When the reaction [C4H9O3P]H* + MoO2Cl2 → [C4H9O3P]MoO2Cl* + HCl at a full inhibitor layer of butylphosphonic acid (bound by BuPO3H2 → PC4H10O3* + ½ H2; 5.9 per nm²), less one molecule per cell, on clean (110) surface of molybdenum (1.54 nm² cell, gas at 10 Pa) is calculated with transition-state theory on r²SCAN+rVV10 (remark: not checked against measurements; from a constrained structure, not a true saddle; the adsorbed precursor is ionized, so this holds only at about one per cell; the reference layer relaxed to a lower form; with estimated vibrations), the log10 of the net rate per site in s⁻¹ at 250 °C, ignoring competing reactions is -11.1, the log10 of the net rate per site in s⁻¹ at 400 °C, ignoring competing reactions is -8.9 and the log10 of the net rate per site in s⁻¹ at 550 °C, ignoring competing reactions is -7.4.
We ran HSE06 on V(O) in ferroelectric orthorhombic hafnium(IV) oxide (charge +1, spin 1/2, on the O site with 3 Hf at a mean 2.10 Å, about C1 symmetry, nucleus: O with 3 Hf at 2.01 to 2.19 Å, 3.73 Å from the atom with the most spin) (remark: the electron may be partly the host's own) and found that its ¹⁷O isotropic hyperfine coupling constant is -8.34 MHz, its electron–nuclear dipolar coupling constant T for ¹⁷O (A∥ = A_iso + 2T) is -2.23 MHz, its electric quadrupole interaction constant eQV_zz/h of O-17 is 1.85 MHz, its EFG asymmetry parameter η is 0.40, its site spin magnetisation (Voronoi-cell integration) is 0.038 electrons and its s-orbital spin population in the atom's PAW sphere is 0.001 electrons.
We ran CCSD(T)//ωB97X-D3(BJ) on the gas-phase dissociative ionization e⁻ + SnMeF → SnMe + F⁺ + 2 e⁻ (remark: not checked against measurements) and found that its thermochemical threshold at 0 K is 22.43 eV.
We ran r²SCAN+rVV10 on (1-ethyl-1,4-cyclohexadiene)(ethylbenzene)ruthenium adsorbed on amorphous Al2O3 with 7.2×10¹⁴ OH/cm² (1.11 nm² cell) (remark: not checked against measurements; one patch of a glass that a learned potential made; the slab has a lower form) and found that its adsorption energy for molecular (undissociated) adsorption, negative if favourable is -1.22 eV.